Relaxed structures from a DFT study of hexafluorobutadiene adsorbed on Ge(100)-(2×1), with one OH and one H on each dimer, and every OH on the same side of the row

They can include metastable forms and reference structures, such as a clean host or a free molecule. Learned potentials proposed many of the starting structures, and made any amorphous part.

A slab (C4F6Ge56H24O4), relaxed in r2SCAN+rVV10 with the first 32 atoms held:
94
Lattice="11.3135 0 0 0 11.3135 0 0 0 32" pbc="T T F"
H 3.679 0.85 5.012
H 9.329 0.845 5
H 4.81 1.982 5.005
H 10.466 1.981 5.005
H 0.845 3.673 5
H 6.507 3.678 5.011
H 1.98 4.81 5.005
H 7.639 4.811 5.005
H 3.673 6.502 5
H 9.335 6.507 5.012
H 4.809 7.638 5.005
H 10.467 7.639 5.005
H 0.85 9.335 5.012
H 6.502 9.33 5
H 1.982 10.467 5.005
H 7.637 10.466 5.005
Ge 2.828 0 5.94
Ge 8.485 0 5.94
Ge 0 2.828 5.94
Ge 5.657 2.828 5.94
Ge 2.828 5.657 5.94
Ge 8.485 5.657 5.94
Ge 0 8.485 5.94
Ge 5.657 8.485 5.94
Ge 1.414 1.414 7.354
Ge 7.071 1.414 7.354
Ge 4.243 4.243 7.354
Ge 9.899 4.243 7.354
Ge 1.414 7.071 7.354
Ge 7.071 7.071 7.354
Ge 4.243 9.899 7.354
Ge 9.899 9.899 7.354
Ge 11.289 0.019 8.76
Ge 8.494 2.805 8.761
Ge 2.81 2.851 8.76
Ge 0.027 5.644 8.761
Ge 5.634 5.677 8.762
Ge 2.844 8.455 8.758
Ge 8.466 8.508 8.761
Ge 5.685 11.3 8.76
Ge 4.261 1.432 10.09
Ge 7.058 4.235 10.098
Ge 9.912 7.086 10.094
Ge 1.403 9.883 10.084
Ge 9.885 1.407 10.246
Ge 1.424 4.252 10.248
Ge 4.234 7.062 10.253
Ge 7.076 9.903 10.251
Ge 8.516 5.633 11.426
Ge 2.867 11.275 11.404
Ge 5.638 2.851 11.508
Ge 11.302 8.503 11.498
Ge 8.478 0 11.729
Ge 11.308 2.832 11.669
Ge 2.829 5.656 11.737
Ge 5.655 8.482 11.687
Ge 1.506 1.321 12.878
Ge 7.162 6.985 12.928
Ge 6.987 1.491 13.027
Ge 9.843 4.307 13.002
Ge 1.334 7.147 13.028
Ge 4.181 9.967 13.004
Ge 4.299 4.189 13.109
Ge 9.953 9.841 13.083
Ge 3.296 2.251 14.243
Ge 0.596 10.822 14.219
Ge 5.128 0.513 14.28
Ge 8 3.331 14.275
Ge 6.27 5.151 14.258
Ge 10.795 6.161 14.282
Ge 8.989 7.913 14.261
Ge 2.327 9.002 14.274
H 5.517 0.113 15.712
H 8.396 2.982 15.717
H 11.156 5.78 15.726
H 2.694 8.666 15.729
O 0.41 0.3 15.84
O 2.596 2.613 15.861
O 6.095 5.895 15.893
O 8.445 8.328 15.918
H 1.898 1.966 16.048
H 7.75 7.71 16.189
H 0.014 11.037 16.502
H 5.884 5.234 16.562
F 6.075 3.103 17.262
F 3.369 0.21 17.569
F 3.824 4.467 17.629
C 5.064 2.54 17.987
C 3.964 3.272 18.142
C 4.471 0.168 18.278
C 5.285 1.208 18.467
F 2.916 2.89 18.819
F 4.67 10.3 18.804
F 6.414 1 19.177

A slab (C4F6Ge56H24O4), relaxed in r2SCAN+rVV10 with the first 32 atoms held:
94
Lattice="11.3135 0 0 0 11.3135 0 0 0 32" pbc="T T F"
H 3.679 0.85 5.012
H 9.329 0.845 5
H 4.81 1.982 5.005
H 10.466 1.981 5.005
H 0.845 3.673 5
H 6.507 3.678 5.011
H 1.98 4.81 5.005
H 7.639 4.811 5.005
H 3.673 6.502 5
H 9.335 6.507 5.012
H 4.809 7.638 5.005
H 10.467 7.639 5.005
H 0.85 9.335 5.012
H 6.502 9.33 5
H 1.982 10.467 5.005
H 7.637 10.466 5.005
Ge 2.828 0 5.94
Ge 8.485 0 5.94
Ge 0 2.828 5.94
Ge 5.657 2.828 5.94
Ge 2.828 5.657 5.94
Ge 8.485 5.657 5.94
Ge 0 8.485 5.94
Ge 5.657 8.485 5.94
Ge 1.414 1.414 7.354
Ge 7.071 1.414 7.354
Ge 4.243 4.243 7.354
Ge 9.899 4.243 7.354
Ge 1.414 7.071 7.354
Ge 7.071 7.071 7.354
Ge 4.243 9.899 7.354
Ge 9.899 9.899 7.354
Ge 11.289 0.02 8.76
Ge 8.496 2.805 8.761
Ge 2.809 2.852 8.76
Ge 0.026 5.644 8.76
Ge 5.635 5.676 8.762
Ge 2.843 8.457 8.759
Ge 8.466 8.508 8.761
Ge 5.684 11.3 8.759
Ge 4.259 1.431 10.091
Ge 7.059 4.235 10.098
Ge 9.912 7.085 10.093
Ge 1.404 9.888 10.087
Ge 9.887 1.408 10.248
Ge 1.42 4.251 10.249
Ge 4.234 7.062 10.251
Ge 7.075 9.906 10.25
Ge 8.516 5.633 11.428
Ge 2.862 11.283 11.412
Ge 5.641 2.847 11.505
Ge 11.304 8.502 11.495
Ge 8.479 0.003 11.729
Ge 11.307 2.832 11.678
Ge 2.827 5.655 11.732
Ge 5.654 8.485 11.682
Ge 1.507 1.329 12.9
Ge 7.162 6.991 12.926
Ge 6.989 1.492 13.032
Ge 9.837 4.307 13.01
Ge 1.334 7.146 13.026
Ge 4.181 9.966 13.001
Ge 4.298 4.186 13.095
Ge 9.955 9.841 13.077
Ge 6.251 5.163 14.246
Ge 0.593 10.819 14.223
Ge 5.133 0.505 14.28
Ge 3.318 2.249 14.251
Ge 7.984 3.342 14.283
Ge 10.794 6.165 14.281
Ge 8.99 7.918 14.258
Ge 2.327 9.001 14.271
H 5.498 0.099 15.715
H 8.361 2.995 15.731
H 11.155 5.789 15.727
H 2.695 8.666 15.726
O 0.396 0.273 15.854
O 2.691 2.607 15.901
O 6.04 5.922 15.87
O 8.457 8.34 15.918
H 1.938 2.026 16.083
H 7.744 7.745 16.188
H 5.696 5.292 16.513
H 11.264 11.015 16.488
F 5.478 3.08 16.856
C 4.79 2.691 17.965
F 4.073 4.885 18.231
F 6.004 0.687 18.312
C 4.797 1.29 18.26
F 2.485 0.983 18.42
C 3.716 0.538 18.47
C 4.136 3.637 18.631
F 3.767 10.583 18.786
F 3.456 3.435 19.731

A slab (C4F6Ge56H24O4), relaxed in r2SCAN+rVV10 with the first 32 atoms held:
94
Lattice="11.3135 0 0 0 11.3135 0 0 0 32" pbc="T T F"
H 3.679 0.85 5.012
H 9.329 0.845 5
H 4.81 1.982 5.005
H 10.466 1.981 5.005
H 0.845 3.673 5
H 6.507 3.678 5.011
H 1.98 4.81 5.005
H 7.639 4.811 5.005
H 3.673 6.502 5
H 9.335 6.507 5.012
H 4.809 7.638 5.005
H 10.467 7.639 5.005
H 0.85 9.335 5.012
H 6.502 9.33 5
H 1.982 10.467 5.005
H 7.637 10.466 5.005
Ge 2.828 0 5.94
Ge 8.485 0 5.94
Ge 0 2.828 5.94
Ge 5.657 2.828 5.94
Ge 2.828 5.657 5.94
Ge 8.485 5.657 5.94
Ge 0 8.485 5.94
Ge 5.657 8.485 5.94
Ge 1.414 1.414 7.354
Ge 7.071 1.414 7.354
Ge 4.243 4.243 7.354
Ge 9.899 4.243 7.354
Ge 1.414 7.071 7.354
Ge 7.071 7.071 7.354
Ge 4.243 9.899 7.354
Ge 9.899 9.899 7.354
Ge 11.294 0.022 8.761
Ge 2.804 2.849 8.76
Ge 8.512 2.815 8.759
Ge 0.011 5.633 8.761
Ge 5.637 5.68 8.761
Ge 2.854 8.472 8.76
Ge 8.463 8.504 8.762
Ge 5.672 11.285 8.759
Ge 4.232 1.402 10.086
Ge 7.087 4.258 10.09
Ge 9.888 7.063 10.098
Ge 1.427 9.913 10.093
Ge 9.904 1.42 10.25
Ge 1.403 4.236 10.248
Ge 4.248 7.079 10.249
Ge 7.062 9.889 10.251
Ge 5.69 2.797 11.411
Ge 0.031 8.461 11.429
Ge 2.819 0.017 11.495
Ge 8.47 5.675 11.504
Ge 11.308 2.831 11.728
Ge 2.822 5.66 11.678
Ge 5.656 8.483 11.732
Ge 8.483 11.312 11.682
Ge 4.335 4.156 12.899
Ge 9.99 9.818 12.927
Ge 7.009 1.48 12.998
Ge 9.819 4.32 13.03
Ge 1.352 7.135 13.01
Ge 4.163 9.974 13.026
Ge 1.47 1.356 13.076
Ge 7.127 7.012 13.095
Ge 3.421 2.333 14.223
Ge 9.079 7.989 14.246
Ge 5.156 0.516 14.27
Ge 7.963 3.331 14.277
Ge 6.147 5.075 14.25
Ge 10.813 6.17 14.282
Ge 2.309 8.992 14.281
Ge 0.505 10.746 14.258
H 5.525 0.181 15.725
H 8.33 2.921 15.71
H 11.191 5.822 15.73
H 2.67 8.617 15.727
O 3.224 3.102 15.852
O 5.521 5.432 15.9
O 8.864 8.745 15.871
O 11.288 11.17 15.918
H 4.773 4.845 16.085
H 10.576 10.574 16.191
H 2.784 2.529 16.489
H 8.517 8.113 16.511
F 8.328 5.887 16.841
C 7.643 5.479 17.945
C 7.686 4.078 18.238
F 6.858 7.651 18.199
F 8.908 3.507 18.295
C 6.623 3.298 18.439
F 5.382 3.711 18.38
C 6.954 6.406 18.602
F 6.704 2.03 18.752
F 6.269 6.186 19.695

A slab (C4F6Ge56H24O4), relaxed in r2SCAN+rVV10 with the first 32 atoms held:
94
Lattice="11.3135 0 0 0 11.3135 0 0 0 32" pbc="T T F"
H 3.679 0.85 5.012
H 9.329 0.845 5
H 4.81 1.982 5.005
H 10.466 1.981 5.005
H 0.845 3.673 5
H 6.507 3.678 5.011
H 1.98 4.81 5.005
H 7.639 4.811 5.005
H 3.673 6.502 5
H 9.335 6.507 5.012
H 4.809 7.638 5.005
H 10.467 7.639 5.005
H 0.85 9.335 5.012
H 6.502 9.33 5
H 1.982 10.467 5.005
H 7.637 10.466 5.005
Ge 2.828 0 5.94
Ge 8.485 0 5.94
Ge 0 2.828 5.94
Ge 5.657 2.828 5.94
Ge 2.828 5.657 5.94
Ge 8.485 5.657 5.94
Ge 0 8.485 5.94
Ge 5.657 8.485 5.94
Ge 1.414 1.414 7.354
Ge 7.071 1.414 7.354
Ge 4.243 4.243 7.354
Ge 9.899 4.243 7.354
Ge 1.414 7.071 7.354
Ge 7.071 7.071 7.354
Ge 4.243 9.899 7.354
Ge 9.899 9.899 7.354
Ge 11.296 0.023 8.761
Ge 2.805 2.846 8.76
Ge 8.513 2.818 8.759
Ge 0.007 5.632 8.762
Ge 5.637 5.684 8.76
Ge 2.857 8.473 8.759
Ge 8.461 8.503 8.762
Ge 5.671 11.282 8.759
Ge 4.23 1.396 10.087
Ge 7.09 4.267 10.09
Ge 9.879 7.059 10.1
Ge 1.433 9.915 10.091
Ge 9.906 1.422 10.246
Ge 1.401 4.232 10.245
Ge 4.252 7.084 10.251
Ge 7.06 9.885 10.254
Ge 5.695 2.797 11.396
Ge 0.034 8.457 11.412
Ge 2.82 0.012 11.508
Ge 8.459 5.684 11.523
Ge 11.308 2.829 11.73
Ge 2.821 5.66 11.667
Ge 5.655 8.483 11.749
Ge 8.485 11.312 11.673
Ge 4.336 4.154 12.875
Ge 9.996 9.814 12.904
Ge 7.013 1.483 12.984
Ge 9.82 4.32 13.032
Ge 1.351 7.134 12.994
Ge 4.167 9.975 13.048
Ge 1.464 1.351 13.086
Ge 7.114 7.016 13.136
Ge 3.425 2.338 14.208
Ge 9.09 8.005 14.25
Ge 5.166 0.533 14.265
Ge 7.967 3.326 14.275
Ge 6.137 5.046 14.257
Ge 10.815 6.174 14.276
Ge 2.303 8.98 14.278
Ge 0.497 10.733 14.261
H 5.572 0.258 15.718
H 8.311 2.935 15.72
H 11.199 5.83 15.724
H 2.633 8.548 15.715
O 3.24 3.128 15.833
O 5.472 5.277 15.915
O 8.97 8.822 15.855
O 11.248 11.118 15.919
H 4.734 4.655 16.033
F 5.672 8.855 16.038
H 10.534 10.507 16.155
H 2.856 2.545 16.496
H 8.532 8.295 16.534
C 5.388 8.637 17.346
F 3.801 10.354 17.316
C 4.483 9.421 17.932
C 6.074 7.554 17.984
F 7.438 7.619 18.032
F 4.22 6.22 18.417
C 5.506 6.446 18.45
F 6.164 5.472 19.014
F 4.149 9.331 19.196

A slab (C4F6Ge56H24O4), relaxed in r2SCAN+rVV10 with the first 32 atoms held:
94
Lattice="11.3135 0 0 0 11.3135 0 0 0 32" pbc="T T F"
H 3.679 0.85 5.012
H 9.329 0.845 5
H 4.81 1.982 5.005
H 10.466 1.981 5.005
H 0.845 3.673 5
H 6.507 3.678 5.011
H 1.98 4.81 5.005
H 7.639 4.811 5.005
H 3.673 6.502 5
H 9.335 6.507 5.012
H 4.809 7.638 5.005
H 10.467 7.639 5.005
H 0.85 9.335 5.012
H 6.502 9.33 5
H 1.982 10.467 5.005
H 7.637 10.466 5.005
Ge 2.828 0 5.94
Ge 8.485 0 5.94
Ge 0 2.828 5.94
Ge 5.657 2.828 5.94
Ge 2.828 5.657 5.94
Ge 8.485 5.657 5.94
Ge 0 8.485 5.94
Ge 5.657 8.485 5.94
Ge 1.414 1.414 7.354
Ge 7.071 1.414 7.354
Ge 4.243 4.243 7.354
Ge 9.899 4.243 7.354
Ge 1.414 7.071 7.354
Ge 7.071 7.071 7.354
Ge 4.243 9.899 7.354
Ge 9.899 9.899 7.354
Ge 11.293 0.019 8.761
Ge 8.507 2.81 8.754
Ge 2.809 2.851 8.758
Ge 0.02 5.64 8.762
Ge 5.633 5.682 8.763
Ge 2.849 8.467 8.761
Ge 8.461 8.506 8.761
Ge 5.678 11.282 8.759
Ge 4.243 1.407 10.08
Ge 7.081 4.25 10.084
Ge 9.9 7.079 10.094
Ge 1.416 9.899 10.096
Ge 9.892 1.412 10.243
Ge 1.431 4.259 10.248
Ge 4.242 7.079 10.259
Ge 7.052 9.876 10.26
Ge 5.681 2.808 11.428
Ge 8.482 5.669 11.463
Ge 0.017 8.473 11.466
Ge 2.842 11.307 11.461
Ge 11.312 2.846 11.672
Ge 2.838 5.677 11.727
Ge 8.469 11.298 11.686
Ge 5.641 8.471 11.756
Ge 1.465 1.355 12.967
Ge 6.994 1.467 12.992
Ge 4.362 4.165 12.962
Ge 9.844 4.328 12.978
Ge 1.349 7.156 13.05
Ge 9.952 9.819 12.978
Ge 7.132 6.96 13.059
Ge 4.145 9.976 13.054
Ge 3.363 2.311 14.183
Ge 8.047 3.278 14.241
Ge 0.494 10.817 14.218
Ge 5.138 0.527 14.293
Ge 6.247 5.012 14.283
Ge 10.803 6.162 14.283
Ge 9.031 7.952 14.262
Ge 2.255 9.05 14.306
F 4.636 7.362 15.212
H 8.518 2.854 15.632
O 3.281 5.699 15.605
H 11.159 5.771 15.726
H 5.497 0.204 15.751
O 2.916 3.021 15.817
H 2.529 8.763 15.785
O 0.093 0.144 15.853
H 3.192 4.749 15.868
O 8.696 8.598 15.903
C 4.365 6.332 16.082
H 2.158 2.575 16.213
C 5.656 5.515 16.195
H 10.809 10.865 16.324
H 8.088 8.025 16.385
F 6.657 6.415 16.655
F 6.742 3.63 17.124
C 5.614 4.378 17.124
F 4.106 6.953 17.271
C 4.671 3.961 17.971
F 3.514 4.534 18.178
F 4.801 2.87 18.68

A slab (C4F6Ge56H24O4), relaxed in r2SCAN+rVV10 with the first 32 atoms held:
94
Lattice="11.3135 0 0 0 11.3135 0 0 0 32" pbc="T T F"
H 3.679 0.85 5.012
H 9.329 0.845 5
H 4.81 1.982 5.005
H 10.466 1.981 5.005
H 0.845 3.673 5
H 6.507 3.678 5.011
H 1.98 4.81 5.005
H 7.639 4.811 5.005
H 3.673 6.502 5
H 9.335 6.507 5.012
H 4.809 7.638 5.005
H 10.467 7.639 5.005
H 0.85 9.335 5.012
H 6.502 9.33 5
H 1.982 10.467 5.005
H 7.637 10.466 5.005
Ge 2.828 0 5.94
Ge 8.485 0 5.94
Ge 0 2.828 5.94
Ge 5.657 2.828 5.94
Ge 2.828 5.657 5.94
Ge 8.485 5.657 5.94
Ge 0 8.485 5.94
Ge 5.657 8.485 5.94
Ge 1.414 1.414 7.354
Ge 7.071 1.414 7.354
Ge 4.243 4.243 7.354
Ge 9.899 4.243 7.354
Ge 1.414 7.071 7.354
Ge 7.071 7.071 7.354
Ge 4.243 9.899 7.354
Ge 9.899 9.899 7.354
Ge 11.292 0.022 8.76
Ge 2.806 2.849 8.762
Ge 8.505 2.818 8.756
Ge 0.017 5.632 8.761
Ge 5.636 5.68 8.763
Ge 2.859 8.463 8.755
Ge 8.462 8.505 8.764
Ge 5.673 11.287 8.762
Ge 4.239 1.41 10.091
Ge 7.083 4.258 10.095
Ge 9.893 7.064 10.093
Ge 1.429 9.901 10.077
Ge 9.893 1.421 10.241
Ge 1.414 4.244 10.254
Ge 4.247 7.075 10.257
Ge 7.056 9.885 10.258
Ge 5.684 2.813 11.434
Ge 0.04 8.456 11.423
Ge 8.475 5.675 11.495
Ge 2.828 11.307 11.469
Ge 8.474 0.003 11.681
Ge 11.297 2.839 11.706
Ge 2.834 5.66 11.706
Ge 5.652 8.474 11.746
Ge 9.988 9.817 12.903
Ge 1.452 1.333 13.005
Ge 7 1.484 13.008
Ge 4.355 4.173 12.955
Ge 9.815 4.323 13.023
Ge 1.353 7.139 13.022
Ge 4.152 9.966 13.035
Ge 7.128 6.986 13.091
Ge 3.376 2.297 14.168
Ge 9.075 8.002 14.234
Ge 0.495 10.756 14.232
Ge 5.142 0.513 14.275
Ge 7.976 3.325 14.293
Ge 6.166 5.079 14.336
Ge 10.805 6.174 14.28
Ge 2.29 9.002 14.295
F 5.315 7.866 15.599
H 5.487 0.188 15.737
H 8.406 2.883 15.695
H 11.176 5.815 15.729
O 2.993 2.981 15.82
H 2.621 8.651 15.75
O 8.924 8.824 15.834
H 3.437 4.652 15.921
O 3.799 5.57 15.897
O 11.287 11.259 15.874
C 5.169 5.538 16.139
H 10.591 10.663 16.186
H 2.277 2.524 16.274
H 8.425 8.308 16.475
C 5.549 6.956 16.561
F 6.873 7.011 16.857
F 6.89 4.269 17.243
C 5.577 4.586 17.21
F 4.886 7.355 17.65
C 4.814 4.026 18.148
F 3.537 4.257 18.328
F 5.276 3.153 19.014
